[r2SCAN+rVV10] Mg2VI6 (C2/m, #12): electron band mass = 1.92 m_0